DFT results

crystal; symmetry; theory; remark; bulk elastic modulus [GPa]
tetragonal CHfNNb; I-4m2, No. 119; DFT-PBEsol; -; 285
monoclinic Al₂Co₄NbNi₂Ti₃; Cm, No. 8; DFT-PBEsol; -; 185
tetragonal Al₃MoZr₄; I4/mmm, No. 139; DFT-PBEsol; doubtful: it relaxed to a cell whose proportions differ from the given one's by over 8%; 122
TaW2MoSi8; Pmmm; PET-OMat-S (machine-learned potential); -; 201